r2SCAN+rVV10 run on monoclinic H2ICl2 (#15) finished: states at Fermi level with spin-orbit coupling = 0.07 per eV per atom
r2SCAN+rVV10 run on hexagonal CsAmSe2 (#194) finished: states at Fermi level with spin-orbit coupling = 0.68 per eV per atom
r2SCAN+rVV10 run on hexagonal Fr5Pt3N3 (#189) finished: states at Fermi level with spin-orbit coupling = 0.34 per eV per atom
r²SCAN run on tetragonal Ti5Co4Pt (#123) finished: states at Fermi level with spin-orbit coupling = 0.80 per eV per atom, cohesive energy with spin-orbit coupling = 5.19 eV/atom
r²SCAN run on Ir2InB2 (Fddd) finished: states at Fermi level with spin-orbit coupling = 0.19 per eV per atom
r²SCAN run on Cu3Au-type HfIr3 finished: states at Fermi level with spin-orbit coupling = 0.67 per eV per atom, cohesive energy with spin-orbit coupling = 7.14 eV/atom
r²SCAN run on CaBiTiO5 (P21/c) finished: states at Fermi level with spin-orbit coupling = 0.15 per eV per atom
r²SCAN run on orthorhombic Sr2Rh4Bi3 (#64) finished: states at Fermi level with spin-orbit coupling = 0.63 per eV per atom